Computed values

GGA-PBEsol run on γ′-TiCo3, (111) slab, d_slab = 4.1 Å (remark: doubtful) finished: mean distance to the nearest neighbour = 2.401 Å, distance between the film's outermost nuclei = 2.178 Å, shortest distance between two atoms = 2.373 Å
GGA-PBEsol run on trigonal Mg2AsI (space group P3m1, no. 156), (11-20) slab, d_slab = 4.1 Å finished: mean distance to the nearest neighbour = 2.721 Å, distance between the film's outermost nuclei = 2.557 Å, shortest distance between two atoms = 2.603 Å
GGA-PBE run on tetragonal Li3AgCl3Br (space group I4mm, no. 107), (100) slab, d_slab = 7.8 Å finished: mean distance to the nearest neighbour = 2.470 Å, distance between the film's outermost nuclei = 5.298 Å, shortest distance between two atoms = 2.327 Å
GGA-PBEsol run on V5S4 (space group I4/m), (110) surface, 6.3 Å film finished: mean distance to the nearest neighbour = 2.331 Å, distance between the film's outermost nuclei = 4.229 Å, shortest distance between two atoms = 2.290 Å